Simulation summary

Calculations on Ti-doped polar orthorhombic ZrO2 (Pca2₁) with Ti on 25% of cation sites (0 GPa, Zr24Ti8O64 quasirandom supercell, single configuration, single domain, 1-axis on the long axis, 3-axis on the polarization vector as defined from cubic fluorite) with r²SCAN+rVV10 (remark: functionals disagree widely) yield a clamped-ion piezoelectric constant e33 of 0.57 C/m² and a piezoelectric tensor component e33, internal-displacement contribution of -4.58 C/m².